Simulation summary

According to DFT (r2SCAN), rhombohedral Ti7Sn4 in R-3m has a bulk modulus of 104 GPa.
At the DFT (r2SCAN) level, orthorhombic CuMn2O4 (copper manganite) in Imma shows a bulk modulus of 169 GPa. In the lab, CuMn2O4 (Fd-3m) shows a bulk modulus of 198 GPa.
According to DFT (r2SCAN), tetragonal MnSb2O4 in P42/mbc has a bulk modulus of 47 GPa.
At the r2SCAN+rVV10 level, DySbTe2Se in R3m shows a bulk modulus of 32 GPa.